AuGaSSe (I212121) by WC (remark: without LO-TO splitting) => highest phonon wavenumber at q = 0 (without LO–TO splitting) 337 cm-1
Ga4PSb3 (#65) by LDA => D(E) averaged from about 0.2 eV below to about 0.2 eV above EF 0.491 states/eV per atom
SnGe4C (#119) by PET-OMat-S (machine-learned potential) => mean atomic volume 21 Å³/atom
HZO (HfZrO4) (#31), under uniaxial strain of -1.5% in the [100] direction by HSE06 => computed E_gap 4.5 eV
chalcopyrite MgSnP2 by LDA => mean atomic volume 24 Å³/atom
La2HfZrO7 (#8), at a pressure of 15 GPa by HSE06 => computed E_gap 4.7 eV
Mg3ZnTe4 (#215) by PET-OMAD-S (machine-learned potential) => formation energy -0.7 eV/atom
YNiB2 (#38), ε = +2.25% along [100], all other strain components zero by HSEsol (remark: without LO-TO splitting) => highest phonon wavenumber at q = 0 (without LO–TO splitting) 1027 cm-1
Ga2AlPSb2 (P3m1), +1.5% uniaxial strain along [1-100], other dimensions held by LDA => computed E_gap 0.0 eV
In2Se5S (#1), under uniaxial strain of -1% in the [001] direction by HSE06+D3(BJ) (remark: without LO-TO splitting) => highest phonon wavenumber at q = 0 (without LO–TO splitting) 315 cm-1
BePbSn2Te4 (#10) by PBEsol => lowest optical phonon frequency at Γ (imaginary shown as negative) -194.3 cm-1
germanium monoxide (GeO) (#44), at a pressure of 1 GPa by LDA => computed smallest direct gap 2.039 eV